Simulation summary

Compound, Space group, Case, Functional, Ionization energy [eV]
Zr2Se3S, Cm, "isolated sheet, 1-layer-thick film", PBE+D3(BJ), 5.65
(11-20) ZnSnN2 surface, R3m, film thickness 10.2 Å, PBE, 5.04